| Formula | Space group | System | Theory | Remark | Result | experiment |
|---|---|---|---|---|---|---|
| wurtzite-stannite Cu2CdGeSe4 | - | germanium vacancy | r²SCAN with HSE06 band edges | further charges may be stable | transition level above valence band (-1/-2) 0.47 eV; transition level below conduction band (-1/-2) 0.47 eV | - |
| LuAuAl | P-62m | Au migration by the vacancy mechanism, path: the easiest that leads in all three directions | r²SCAN on a learned potential's paths | - | migration barrier in all three directions 3.95 eV | - |
| Li2PdO2 | Immm | Cl on O's site | r²SCAN with HSE06 band edges | further charges may be stable | zero phonon line (hole capture at charge 0) 2.09 eV; relaxation energy (hole capture at charge 0) 0.53 eV; mean phonon energy (hole capture at charge 0) 65 meV; lower bound on the Huang Rhys factor (hole capture at charge 0) 8.1; classical barrier to nonradiative capture (hole capture at charge 0) 1.15 eV; emission peak if radiative (hole capture at charge 0) 1.56 eV | - |
| Zn3O(SO4)2 | P2_1/m | lithium on the zinc site, crystallographic site 2e at (0.37, 0.25, 0.26), synthesis conditions most favoring the defect | r²SCAN with HSE06 band edges | further charges may be stable | formation energy with Fermi level at valence band top (charge 0) 1.61 eV; formation energy with Fermi level at valence band top (charge -1) 2.93 eV | - |
| Sc4CON2 | I4/mmm | (101) surface, ending in ScN over ScC | r²SCAN | - | work function 3.61 eV | - |
| RuSi2(110) surface | Cmce | top layer Si, then Si and Si | r²SCAN | - | surface energy 1.60 J/m² | - |
| AgPd(SO4)2(101) surface | C2/m | top layer 4 O, then S | r²SCAN | - | moment within spheres of topmost atoms (Pd) 0.53 μB | - |
| Ba2Ni3O8 | C2/m | - | r²SCAN+U | - | formation energy -1.45 eV per atom | - |
| huanzalaite (MgWO4) | - | tungsten vacancy | HSE | - | transition level above valence band (+1/-1) 1.88 eV; transition level below conduction band (+1/-1) 2.97 eV; transition level above valence band (-1/-2) 2.97 eV; transition level below conduction band (-1/-2) 1.88 eV; transition level above valence band (-2/-3) 3.55 eV; transition level below conduction band (-2/-3) 1.30 eV | - |
| CsBa2Cr2F11 | I4/mmm | (001) surface, ending in Cr over 4 F, from the bulk band edges | HSE | - | electron affinity 1.96 eV | - |
| ZrTi7N8 | Fm-3m | dilute Al solute | r²SCAN | it replaces Zr; with a chemical potential of -2.88 eV for the replaced atom | heat of solution from its element -1.69 eV | - |
| Ba2MgB6O12(0001) surface | R-3 | top layer Ba, then B3O6, from the bulk band edges | r²SCAN | - | ionization potential 5.55 eV | - |
| hexagonal YInO3 | P6_3cm | indium antisite on the yttrium site, Wyckoff position 4b at (1/3, 2/3, 0.04) | r²SCAN with HSE06 band edges | - | emission width at 300 K (electron capture at charge +1) 0.58 eV | - |
| wurtzite AlSb | - | hydrogen interstitial, in the growth limit that most favours this defect | r²SCAN+rVV10 with HSE06 band edges | - | formation energy with Fermi level in mid gap 1.55 eV | - |
| inverse spinel Mg2SnO4 | Imma | lithium on the magnesium site, 4e (0, 0.25, 0.64) | r²SCAN with HSE06 band edges | further charges may be stable | unpaired electrons (charge 0) 1; unpaired electrons (charge -1) 0.00 | - |
| allabogdanite (Fe2P) | Pnma | - | r²SCAN | - | formation energy -0.32 eV per atom | Fe2P (P-62m): formation enthalpy -39 kcal/mol (298 K) |
| Na3CoO3(001) surface | P-1 | top layer Na, then O, from the bulk band edges | r²SCAN+U | - | ionization potential 4.57 eV | - |
| Ca(H2SO4)2(HSO4)2 | P-1 | (010) surface, ending in 2 H (out of H2O2) over 2 O (out of H2O2) and O | r²SCAN+rVV10 | - | outer atoms move out from slab middle (H) -1.02 Å | - |
| orthorhombic Ca2Si | Pnma | interstitial silicon | r²SCAN with HSE06 band edges | - | transition level above valence band (+2/+1) 0.03 eV; transition level below conduction band (+2/+1) 0.68 eV; transition level above valence band (+1/0) 0.41 eV; transition level below conduction band (+1/0) 0.30 eV | - |
| rosiaite-type MnSb2O6(10-12) surface | - | top layer O, then Sb, from the bulk band edges | HSE | - | electron affinity 4.94 eV | - |
| CsMnF4 | P4/n | (110) surface, ending in F over CsMnF2, from the bulk band edges | HSE | - | ionization potential 7.22 eV | - |
| Ni5Zn2Al(101) surface | I4/mmm | top layer a half-occupied layer of Ni, then Ni and Zn | r²SCAN | - | tensile surface stress averaged over directions 1.6 N/m | - |
| CsCl-type SmCd(110) surface | Pm-3m | top layer SmCd, then SmCd | r²SCAN | - | outer atoms move out from slab middle (Cd) -0.12 Å; outer atoms move out from slab middle (Sm) 0.01 Å | - |
| Heusler Co2FeGe | - | antimony dissolved at low concentration | r²SCAN | it replaces Ge | heat of solution at saturation 0.99 eV; change of volume 8.1 Å³ per solute atom | - |
| AlN | - | ruthenium on the aluminum site | r²SCAN with HSE06 band edges | - | unpaired electrons (charge +3) 2; unpaired electrons (charge +2) 1; unpaired electrons (charge +1) 0.00; unpaired electrons (charge 0) 1; unpaired electrons (charge -1) 2; unpaired electrons (charge -2) 3 | - |
| ordered zinc-blende SiGe | - | diffusion of interstitial oxygen, charge state 0 | RPA+ on HSE06's orbitals | The final single points moved r2SCAN's barrier by -0.16 eV, so it depends on the k-points, or on which electronic state a run finds; HSE06's own value at that k-point differs by 0.45 eV from that with the cell's usual sampling, so the defect's levels disperse or its state differs; The program warned of gap_may_close | migration barrier (in all three dimensions) 2.27 eV | - |
| Pb3O4 | Pbam | (110) surface, ending in O over 2 Pb, from the bulk band edges | r²SCAN | - | electron affinity 3.92 eV | - |
| Pa2SCl8 | C2/m | - | r²SCAN+rVV10 | - | exfoliation energy 5.1 meV/Å²; exfoliation energy 26 meV/atom; exfoliation energy from a better stacking 8.5 meV/Å² | - |
| SrGeI4 | C2/m | - | r²SCAN+rVV10 | - | exfoliation energy 10.8 meV/Å²; exfoliation energy 63 meV/atom; exfoliation energy from a better stacking 11.0 meV/Å² | - |
| LaCoGe3 | I4mm | neutral lanthanum vacancy, La-rich limit | r²SCAN | - | unrelaxed formation energy 4.58 eV; change of net moment 0.0 μB | - |
| Si2ON2 | Cmc21 | interstitial H | DD-RSH-CAM | - | transition level above valence band (+1/-1) 5.07 eV; transition level below conduction band (+1/-1) 3.06 eV | - |
| La2AgBiS5(001) surface | Pnma | top layer Ag, then S | r²SCAN | - | tensile surface stress averaged over directions 0.5 N/m | - |